Computed values

Compound & System & Functional & Remark & Energy relative to the stoichiometric interface (O2 reference at 0 K, uncorrected) [eV per O added] \\
\hline
a shorted capacitor of polar (Pca21) HfO2 (001) between Ti-ended TiN(111) electrodes & 8 cation planes thick, rock-salt TiN strained to fit the film, abrupt single-domain model, polarization counted from cubic fluorite, with 1/2 O added for each outermost cation at its top interface, polarized toward the top interface & RPBE on r2SCAN+rVV10 geometries & not checked against measurements; includes any change in the interface's reconstruction & -4.67 \\
ferroelectric orthorhombic (Pca2_1) Hf0.5Zr0.5O2(111) sandwiched between short-circuited Rh(111) electrodes & 6 cation planes thick, ordered alloy, fcc Rh strained to fit the film, abrupt single-domain model, polarization counted from cubic fluorite, with 1 O added for each outermost cation at its top interface, polarized away from the top interface & LDA on r2SCAN+rVV10 geometries & not checked against measurements; includes any change in the interface's reconstruction & -1.84 \\
shorted thin-film capacitor of wurtzite-structured Al0.67Sc0.33N(0001) with Ti-terminated TiN(111) as top and bottom electrodes & 8 cation planes thick, ordered alloy with zigzag chains of the rarer cation, rock-salt TiN strained to fit the film, single domain, with 1/3 O added for each outermost cation at its top interface, polarized away from the top interface & spin-polarized r2SCAN+rVV10 on geometries relaxed without spin & not checked against measurements; the electrode is strained by up to 5.6%; an interface reacted; includes any change in the interface's reconstruction & -4.51 \\
ferroelectric orthorhombic (Pca2_1) Hf0.5Zr0.5O2(111) sandwiched between short-circuited Pt(111) electrodes & 6 cation planes thick, ordered alloy, fcc Pt strained to fit the film, abrupt single-domain model, polarization counted from cubic fluorite, with 1/2 O added for each outermost cation at its top interface, polarized toward the top interface & LDA on r2SCAN+rVV10 geometries & not checked against measurements; an electrode reconstructed; the film became distorted at an interface; an electrode reconstructed in the reference capacitor; includes any change in the interface's reconstruction & -1.94 \\